Computed values

compound; case; theory; remark; binding energy to a neighbouring Ir vacancy (positive if they attract) [eV]; barrier to hop into a neighbouring Ir vacancy [eV]
amorphous Ir45Ta55 with one Ir atom replaced by Pt; arithmetic mean over sites; PBEsol on r2SCAN geometries; "not checked against measurements; a learned potential made the glass; only 2 sites gave a value; sites were chosen for an easy hop of the host's atom"; 0.05; 1.04
amorphous Ir45Ta55 with one Ir atom replaced by Be; arithmetic mean over sites; RPBE on r2SCAN geometries; "not checked against measurements; a learned potential made the glass; only 2 sites gave a value; sites were chosen for an easy hop of the host's atom"; -0.10; 1.22